## Al4Cu5Ni (P3m1, No. 156), substitutional Sn on the Al site (site 1 of 4), 8.33% Sn
r2SCAN results
near-E_F spin polarization: -20.93 %
largest atomic spin magnetic moment: 0.531 Bohr magnetons

## Mn2YSi2(100) surface (I4/mmm, No. 139), 3.8 Å film
PBEsol results
remark: doubtful
near-E_F spin polarization: -27.64 %